Calculated properties

With r²SCAN+D3(BJ), we obtain for a two-dimensional (2D) nanosheet of S4Se2Sn3 in C2/m, No. 12 (2 layers) a hole effective mass (harmonic mean over directions) of 0.382 m_e. With SOGGA, we obtain for a (100)-cut slab of GeRu2SiY (about 8 Å thick, with Fe for the outermost Ru) a net magnetic moment μ of 0.4 μB/atom.